Computed values

With DD-PBE0 on HSE06 geometries, we obtain for W on Hf's site next to interstitial H in monoclinic HfO2 (space group P21/c) (charge +1, spin 1, about C1 symmetry, nucleus: W with 7 O at 2.01 to 2.19 Å, part of the defect and with the most spin) (remark: transition-metal guests' couplings missed their lab check; the orbital term is left out, and may be large; the isotropic part lacks core polarization) an axial ¹⁸³W hyperfine coupling b (A∥ = a + 2b) of 10.7 MHz.